Calculated properties

When the complex formed by an Al substitutional on Y and a F substitutional on O in C-type Y₂O₃ (charge -1, C1 symmetry, atom: the defect's Al, with 3 O and 3 Y as neighbours) is calculated with r²SCAN (remark: the structure may be metastable in r2SCAN), the highest single-atom vibrational wavenumber with all other atoms frozen is 452 cm^-1, the second-highest vibrational wavenumber from the single-atom partial Hessian (all other atoms frozen) is 437 cm^-1 and the Einstein wavenumber along the softest principal axis (all other atoms fixed) is 351 cm^-1.
We ran r²SCAN on the complex formed by a B substitutional on Mg and an O vacancy in MgO (Fm-3m, #225) (charge 0, Cs symmetry, atom: the defect's B, with 2 O and 3 Mg as neighbours) and found that its highest single-atom vibrational wavenumber with all other atoms frozen is 630 cm^-1, its second-highest vibrational wavenumber from the single-atom partial Hessian (all other atoms frozen) is 595 cm^-1 and its Einstein wavenumber along the softest principal axis (all other atoms fixed) is 460 cm^-1.
When the complex formed by a B substitutional on Al and a native N interstitial in 2H-AlN (charge +2, Cs symmetry, atom: the defect's B, with 3 N as neighbours) is calculated with r²SCAN, the highest single-atom vibrational wavenumber with all other atoms frozen is 1024 cm^-1, the second-highest vibrational wavenumber from the single-atom partial Hessian (all other atoms frozen) is 950 cm^-1 and the Einstein wavenumber along the softest principal axis (all other atoms fixed) is 642 cm^-1.
When B on Be's site next to a vacancy of O in wurtzite BeO (P63mc) (charge +1, C3v symmetry, atom: the defect's B, with 3 O as neighbours) is calculated with RPBE at r²SCAN's lattice, the highest single-atom vibrational wavenumber with all other atoms frozen is 733 cm^-1.
When the complex formed by a C substitutional on O and a C substitutional on O in alpha-Al₂O₃ (R-3c, #167) (charge 0, C1 symmetry, atom: the other of the defect's two C, with 1 C and 4 Al as neighbours) is calculated with r²SCAN, the highest single-atom vibrational wavenumber with all other atoms frozen is 914 cm^-1, the second-highest vibrational wavenumber from the single-atom partial Hessian (all other atoms frozen) is 752 cm^-1 and the Einstein wavenumber along the softest principal axis (all other atoms fixed) is 561 cm^-1.
We ran r²SCAN on the complex formed by a Si substitutional on La and a Zr substitutional on La in hexagonal La₂O₃ (P-3m1, #164) (charge +2, C1 but nearly Cs symmetry, atom: the defect's Si, with 4 O as neighbours) and found that its highest single-atom vibrational wavenumber with all other atoms frozen is 666 cm^-1, its second-highest vibrational wavenumber from the single-atom partial Hessian (all other atoms frozen) is 622 cm^-1 and its Einstein wavenumber along the softest principal axis (all other atoms fixed) is 572 cm^-1.
We ran r²SCAN on the complex formed by a Cl substitutional on C and a Ga substitutional on Si in 4H-SiC (4H polytype, charge 0, Cs symmetry, atom: the defect's Cl, with 3 Si and 1 Ga as neighbours) and found that its highest single-atom vibrational wavenumber with all other atoms frozen is 314 cm^-1, its second-highest vibrational wavenumber from the single-atom partial Hessian (all other atoms frozen) is 304 cm^-1, its Einstein wavenumber along the softest principal axis (all other atoms fixed) is 265 cm^-1 and its ω_E (stiffest axis, all other atoms clamped, 96-site cell, 1 k-point) is 311 cm^-1.
When the complex formed by an O substitutional on P and an O substitutional on P in zinc-blende InP (charge 0, C2v symmetry, atom: one of the defect's two O, with 3 In as neighbours) is calculated with r²SCAN, the highest single-atom vibrational wavenumber with all other atoms frozen is 384 cm^-1, the second-highest vibrational wavenumber from the single-atom partial Hessian (all other atoms frozen) is 353 cm^-1 and the Einstein wavenumber along the softest principal axis (all other atoms fixed) is 181 cm^-1.
When a Be substitutional on Ga in β-Ga₂O₃ (C2/m, #12) (charge -1, at a 4-fold site of Ga, Cs symmetry, atom: the defect's Be, with 4 O as neighbours) is calculated with r²SCAN, the highest single-atom vibrational wavenumber with all other atoms frozen is 687 cm^-1, the second-highest vibrational wavenumber from the single-atom partial Hessian (all other atoms frozen) is 605 cm^-1 and the Einstein wavenumber along the softest principal axis (all other atoms fixed) is 452 cm^-1.
When the complex formed by a substitutional O atom and a substitutional Sn atom in cubic diamond (C) (charge 0, Cs symmetry, atom: the defect's O, with 2 C and 1 Sn as neighbours) is calculated with r²SCAN, the highest single-atom vibrational wavenumber with all other atoms frozen is 914 cm^-1, the second-highest vibrational wavenumber from the single-atom partial Hessian (all other atoms frozen) is 898 cm^-1 and the Einstein wavenumber along the softest principal axis (all other atoms fixed) is 497 cm^-1.
When C on As's site next to interstitial H in zinc-blende AlAs (F-43m) (charge -2, C2v symmetry, atom: the defect's C, with 4 Al as neighbours) is calculated with r²SCAN, the highest single-atom vibrational wavenumber with all other atoms frozen is 656 cm^-1, the second-highest vibrational wavenumber from the single-atom partial Hessian (all other atoms frozen) is 621 cm^-1 and the Einstein wavenumber along the softest principal axis (all other atoms fixed) is 495 cm^-1.
We ran r²SCAN on the complex formed by a C substitutional on O and a C substitutional on O in ferroelectric orthorhombic HfO₂ (charge +4, at a 4-fold site of O, C1 symmetry, atom: one of the defect's two C, with 1 C, 2 O and 3 Hf as neighbours) and found that its highest single-atom vibrational wavenumber with all other atoms frozen is 1213 cm^-1, its second-highest vibrational wavenumber from the single-atom partial Hessian (all other atoms frozen) is 957 cm^-1 and its Einstein wavenumber along the softest principal axis (all other atoms fixed) is 691 cm^-1.
When the complex formed by an Al substitutional on In and a Si substitutional on In in bixbyite In₂O₃ (charge +1, C1 symmetry, atom: the defect's Si, with 4 O as neighbours) is calculated with r²SCAN (remark: the structure may be metastable in r2SCAN; the defect has a further local mode, which wasn't calculated), the highest single-atom vibrational wavenumber with all other atoms frozen is 608 cm^-1, the second-highest vibrational wavenumber from the single-atom partial Hessian (all other atoms frozen) is 551 cm^-1 and the Einstein wavenumber along the softest principal axis (all other atoms fixed) is 522 cm^-1.
When the complex formed by a Cl substitutional on O and a Sc substitutional on Zr in monoclinic ZrO₂ (charge +2, at a 3-fold site of O, C1 symmetry, atom: the defect's Cl, with 1 O, 1 Sc and 2 Zr as neighbours) is calculated with RPBE at r²SCAN's lattice, the highest single-atom vibrational wavenumber with all other atoms frozen is 325 cm^-1.
When the complex formed by a F substitutional on O and a N substitutional on O in cubic Sc₂O₃ (charge 0, C1 symmetry, atom: the defect's F, with 4 Sc as neighbours) is calculated with r²SCAN, the highest single-atom vibrational wavenumber with all other atoms frozen is 397 cm^-1, the second-highest vibrational wavenumber from the single-atom partial Hessian (all other atoms frozen) is 287 cm^-1 and the Einstein wavenumber along the softest principal axis (all other atoms fixed) is 240 cm^-1.
When the complex formed by a Be substitutional on Ga and a F substitutional on N in alpha-GaN (charge -1, C1 but nearly Cs symmetry, atom: the defect's Be, with 1 F and 3 N as neighbours) is calculated with r²SCAN, the highest single-atom vibrational wavenumber with all other atoms frozen is 623 cm^-1, the second-highest vibrational wavenumber from the single-atom partial Hessian (all other atoms frozen) is 607 cm^-1 and the Einstein wavenumber along the softest principal axis (all other atoms fixed) is 536 cm^-1.